Simulation summary

| crystal | space group | system | method | formation energy per atom [eV per atom] |
|---|---|---|---|---|
| ordered W0.25Mo0.75N | P3m1, #156 | P3m1 order with 6% unlike pairs | DFT-LDA | -0.76 |